dissociation of adsorbed CH3CCH2N(CH3)CH3 into adsorbed CH3CCHN(CH3)CH3 and H on the Al/Ni-terminated NiAl(110) surface by optB88-vdW//rev-vdW-DF2 (remark: the same calculation in rev-vdW-DF2 missed its lab check) → activation barrier from the adsorbed reactant 0.65 eV
CHCH(O)CHC(a) → CCHCH(C)O(a) + H(a) on the Ru(0001) facet by rev-vdW-DF2 (remark: this method missed its lab check) → activation barrier from the adsorbed reactant 0.37 eV